Calculated properties

Task: estimate the optB88-vdW result for a (110)-oriented surface of Au3CuHf2 (space group P4mm, #99) (4.9 Å thick film) (remark: doubtful: it includes the strain energy of another functional's geometry).
Answer: surface formation energy 1.35 J/m²

Q: What does SG4 give for a (0001)-oriented surface of Pd3Te2 (space group R32, #155) (7.9 Å thick film) (remark: doubtful: it includes the strain energy of another functional's geometry)?
A: The surface formation energy is 1.21 J/m².